{"formula": "AgScTe₂", "sg": "P-3m1, No. 164", "xc": "WC", "remark": "doubtful: the gap is so narrow that the bands may be crossed or inverted", "calculated minimum vertical band gap [eV]": 0.803}
{"formula": "SrLi₂Ag₂P₂", "sg": "R-3m, No. 166", "xc": "MACE-MPA-0 (machine-learned potential)", "K_0 [GPa]": 56}
{"formula": "KH₂I", "sg": "P2₁/m, No. 11", "xc": "HSE06+D3", "calculated minimum vertical band gap [eV]": 5.390}
{"formula": "Y₂Ag", "sg": "P4/mmm, No. 123", "xc": "PET-MAD-S 1.6 (machine-learned potential)", "E_f [eV atom⁻¹]": -0.20}